Computed values

a-InGaZnO (In:Ga:Zn = 2:3:1), In atom (with a share of the trapped electrons; neighbours O at 2.10, 2.14, 2.25 and 2.41 Å; nearest metal Ga at 2.60 Å; 4.86 Å from the defect) at interstitial H (charge -1; as a hydroxyl; nearest metals Ga at 2.5 Å, In at 2.5 Å, Ga at 2.6 Å, Ga at 3.0 Å and Ga at 3.0 Å)
functional: LAK on r²SCAN geometries
remark: such values missed their lab check, which had only other elements; a learned potential made the glass; it may ionize in a larger cell; metals trap two of the electrons, and in HSE06 such forms are almost never as stable as charge +1
¹¹⁵In nuclear quadrupole coupling constant (C_Q): -332 MHz
electric field gradient asymmetry parameter: 0.07

wurtzite AlN (space group P63mc), Si migration by the interstitial mechanism, path: the lowest for long-range travel within one plane, charge 0
functional: DFT-HSE06
remark: a rival form or path lies close; not checked against measurements
lowest principal value of the migration dipole tensor, P<sub>saddle</sub> − ⟨P<sub>ground</sub>⟩ with the ground state averaged over its orientations (positive when it dilates the lattice): -13.1 eV
intermediate principal value of the saddle-point elastic dipole tensor relative to the orientation-averaged ground state (positive = expansive): 1.3 eV
largest eigenvalue of ΔP<sub>ij</sub> = P<sub>ij</sub>(saddle) − ⟨P<sub>ij</sub>(ground state)⟩ averaged over orientations (positive for lattice expansion): 4.0 eV

Al<sub>3</sub>Sc (space group Pm-3m, No. 221), substrate-free layer, 1.02 nm thick, parallel to the (100) plane, 5 atomic layers thick, Al-terminated top and bottom, top side covered with 6 ordered N adatoms per nm²
functional: DFT-r2SCAN
remark: this method missed its lab check on elements' work functions
mean work function φ (upper and lower surfaces): 4.32 eV

wurtzite-type GaN containing Zr at 6.25% of cation sites and charge-balancing cation vacancies at 2.08% of cation sites, σ = 0, single SQS configuration, Ga<sub>44</sub>Zr<sub>3</sub>N<sub>48</sub>
functional: DFT-PBEsol
remark: not checked against measurements
open-circuit longitudinal sound velocity along the c axis: 7.50 km/s

amorphous In-Ga-Zn oxide (In:Ga:Zn = 1:3:2), Zn atom (neighbours O at 1.96, 1.97, 1.98 and 2.04 Å; nearest metal Zn at 3.08 Å), defect-free, quenched sample 7
functional: DFT-r2SCAN
remark: not checked against measurements; a learned potential made the glass
initial-state contribution to the Zn 1s binding energy shift from the average over Zn atoms in the defect-free film: 0.03 eV

the gas-phase dissociative electron attachment e⁻ + MoH2Cl → MoHCl + H⁻
functional: ωB97M-V//ωB97X-D3(BJ)
remark: not checked against measurements
thermochemical onset at 0 K: 1.70 eV

a-InGaZnO (In:Ga:Zn = 4:1:1), O atom (bonded to 3 In and 1 Ga at 1.84 to 2.48 Å), defect-free, melt-quenched sample 3
functional: LAK on r²SCAN geometries
remark: such values missed their lab check; a learned potential made the glass; the sign means little, as η is near 1
C_Q(¹⁷O): -2.95 MHz

oxygen vacancy near the Al<sub>2</sub>O<sub>3</sub>/GaN(0001) interface, 4.7 Å from the N-face GaN (000-1) interface (interface 2) into the amorphous Al<sub>2</sub>O<sub>3</sub>, bonded to 3 Al
functional: DFT-HSE06
remark: one site in one model; shallow levels aren't counted; includes a wider rearrangement of the stack; a lower structure may be missing
equilibrium charge state with E<sub>F</sub> = E<sub>VBM</sub> of GaN: 2 e
most stable defect charge when the Fermi energy is at the bottom of the GaN conduction band: 0.00 e

electron-induced dipolar dissociation of gaseous As(O)H into H⁻ and AsO⁺
functional: CCSD(T)//ωB97X-D3(BJ)
remark: not checked against measurements
thermochemical onset at 0 K: 10.05 eV

SiO<sub>2</sub>(101) surface (α-cristobalite) bearing 4.9 OH/nm² as single silanols, reaction O-Ru(C5H5)* + N2H4 → O-Ru(NHNH2)* + CpH (co-reactant's ligand exchange; following O-H* + RuCp2 → O-Ru(C5H5)* + CpH; the grafted Ru is bonded to one O and one OH of the surface), 1.63 nm² surface cell
functional: transition-state theory on HSE06-D3(BJ)//r²SCAN+rVV10
remark: r2SCAN+rVV10 missed its lab check on barriers; a spin crossing wasn't calculated; the products lie above the transition state
log10 of the number of barrier crossings per second per free site from the gas at 1 Torr, 400 °C: 2.0
log₁₀ of the first-order rate constant for reaction from the adsorbed state, in s⁻¹, at 100 °C: -5.1
log₁₀ of the first-order rate constant for reaction from the adsorbed state, in s⁻¹, at 200 °C: -1.1
log₁₀ of the first-order rate constant for reaction from the adsorbed state, in s⁻¹, at 300 °C: 1.4
log₁₀ of the first-order rate constant for reaction from the adsorbed state, in s⁻¹, at 400 °C: 3.2

MoCl<sub>4</sub> on Mo(110) with 8.0 preadsorbed Cl atoms per nm², surface cell area 1.12 nm²
functional: rev-vdW-DF2
remark: the layer rearranges into a higher form than its reference, and a lower one may exist; an adsorbed state may be short-lived
shortest bond from adsorbate Mo to surface Mo: 2.49 Å
shortest Cl-Mo distance (adsorbate Cl, surface Mo): 2.48 Å
d<sub>max</sub>(Mo-Cl) within the adsorbate: 2.41 Å

a-InGaZnO<sub>4</sub> model prepared by cooling at 3 K/ps, O atom (bonded to 1 In and 3 Zn; 3.36 Å from the defect) at an O vacancy (charge 0; the missing O was bonded to 1 Ga and 3 Zn; nearest metals Ga at 1.6 Å, Zn at 1.8 Å, Zn at 1.8 Å, Zn at 3.1 Å and Ga at 3.4 Å)
functional: LAK on r²SCAN geometries
remark: such values missed their lab check; a learned potential made the glass
C_Q(¹⁷O): 2.90 MHz